Formula, Case, Theory, Remark, "Film thickness from the topmost atom of the uncoated substrate to the topmost atom of the monolayer, ignoring hydrogen [Å]"
adsorbate-free Ta(110) surface, "ordered monolayer of the phosphonic acid C6H6F9O3P (R-PO(OH)2 → RPO3H* + ½ H2, R = 1H,1H,2H,2H-perfluorohexyl), molecules packed at 3.26 per nm², 1 to a cell", rev-vdW-DF2, this kind of calculation missed its lab check, 10.0
adsorbate-free Ir(111) surface, "ordered monolayer of the sulfonic acid C8H18O3S (R-SO3H → RSO3* + ½ H2, R = octyl), molecules packed at 4.49 per nm², 2 to a cell", rev-vdW-DF2, this kind of calculation missed its lab check, 11.2